hcp Ru in P63/mmc, -2% uniaxial strain along [1-100] / MS-PBEl / N(E) within ~0.2 eV of EF 0.752 states/eV per atom / average Fermi velocity 6.807 10⁵ m/s / axial stress under uniaxial loading (tensile positive) -11.99 GPa
IrNiSi in P42/mmc / r²SCAN+rVV10 / N(E) within ~0.2 eV of EF 0.413 states/eV per atom / ħω_p (directional average) 6.204 eV / ab-plane unscreened plasma frequency 6.531 eV / ħω_p,c 5.491 eV / bulk resistivity × MFP, directional mean 10.35 10⁻¹⁶ Ω m² / (ρλ)_ab 9.528 10⁻¹⁶ Ω m²
Pt₅Rh in P4/mmm, #123 / PBEsol / N(E) within ~0.2 eV of EF 1.751 states/eV per atom / polycrystalline shear modulus in the Voigt-Reuss-Hill approximation 85.37 GPa / Hill Young's modulus EH 233.2 GPa / second-order elastic constant C11 422.4 GPa / second-order elastic constant C12 208.2 GPa / second-order elastic constant C13 243.4 GPa
PtAu₂ in P3̄m1, #164 / LDA / N(E) within ~0.2 eV of EF 0.401 states/eV per atom / average Fermi velocity 8.202 10⁵ m/s
HfCuIn in Immm, #71 / r²SCAN+SOC / N(E) within ~0.2 eV of EF 0.675 states/eV per atom
AuGa in P6₃/mmc, #194, keeping the AuSn lattice / HSE06 / N(E) within ~0.2 eV of EF 0.501 states/eV per atom / average Fermi velocity 8.187 10⁵ m/s
V₅Cu in Cmmm, #65 / PBEsol / N(E) within ~0.2 eV of EF 1.034 states/eV per atom
ZrAs in R3m, #160 / r²SCAN / N(E) within ~0.2 eV of EF 0.255 states/eV per atom / average Fermi velocity 3.169 10⁵ m/s / ħω_p (directional average) 1.710 eV / ab-plane unscreened plasma frequency 1.853 eV / ħω_p,c 1.380 eV / bulk resistivity × MFP, directional mean 55.11 10⁻¹⁶ Ω m²
WCrN in P4/nmm, #129 / SCAN / N(E) within ~0.2 eV of EF 0.396 states/eV per atom
Zr₂Ni₂Sn in Cmmm, #65, (010)-plane biaxial strain: +0.75% / HSE06 / N(E) within ~0.2 eV of EF 0.456 states/eV per atom / strain energy per atom 1.573 meV atom⁻¹ / mean biaxial stress (tension positive) 1.844 GPa
VPtSSe₃ in Pm, #6 / OFR2 / N(E) within ~0.2 eV of EF 0.117 states/eV per atom / spin polarisation of the electronic states near the Fermi level 46.57 % / maximum atom-resolved spin moment 1.171 Bohr magnetons
EuCo₂P₂ in I4/mmm, #139 / LDA (VWN) / N(E) within ~0.2 eV of EF 1.109 states/eV per atom / spin polarisation of the electronic states near the Fermi level 57.57 % / maximum atom-resolved spin moment 6.510 Bohr magnetons
RhCoP in P4/nmm, #129 / SOGGA / N(E) within ~0.2 eV of EF 0.777 states/eV per atom
Ta₄Pt₃ in P6/mmm, #191 / WC / N(E) within ~0.2 eV of EF 0.572 states/eV per atom
ordered Hf₂In₀.₅Ga₀.₅ in C2/m, #12 / PBEsol / N(E) within ~0.2 eV of EF 0.598 states/eV per atom
SrNi₂Sb₂ in P3̄m1, #164 / r²SCAN / N(E) within ~0.2 eV of EF 0.607 states/eV per atom
Ta₂CoAl₃ in R3̄m, #166, +1% axial strain in the [112̄0] direction / LDA / N(E) within ~0.2 eV of EF 0.769 states/eV per atom / strain energy per atom 1.218 meV atom⁻¹ / axial stress under uniaxial loading (tensile positive) 2.782 GPa
SrIrZn₂ in R3m, #160, (0001)-plane biaxial strain: -3% / SG4 / N(E) within ~0.2 eV of EF 0.432 states/eV per atom / average Fermi velocity 4.157 10⁵ m/s / strain energy per atom 29.66 meV atom⁻¹ / mean biaxial stress (tension positive) -7.119 GPa
MgRhCuSn in F4̄3m, #216 / r²SCAN+rVV10 / N(E) within ~0.2 eV of EF 0.380 states/eV per atom / average Fermi velocity 8.487 10⁵ m/s / ħω_p (directional average) 6.885 eV / bulk resistivity × MFP, directional mean 9.034 10⁻¹⁶ Ω m²
Ta₂WSiC₄ in P3m1, #156, (0001)-plane biaxial strain: +1.6% / r²SCAN+SOC / N(E) within ~0.2 eV of EF 0.486 states/eV per atom / strain energy per atom 6.647 meV atom⁻¹ / mean biaxial stress (tension positive) 5.022 GPa
Zr₂TiAg in P4₂/mmc, #131 / WC / N(E) within ~0.2 eV of EF 1.360 states/eV per atom
TaNbPt₃ in Cmcm, #63 / r²SCAN+D3(BJ) (remark: doubtful) / N(E) within ~0.2 eV of EF 0.557 states/eV per atom
BaCuAlSi₂ in I4̄m2, #119 / LDA / N(E) within ~0.2 eV of EF 0.230 states/eV per atom
β-MoGe₂ / LDA / N(E) within ~0.2 eV of EF 0.235 states/eV per atom / average Fermi velocity 4.044 10⁵ m/s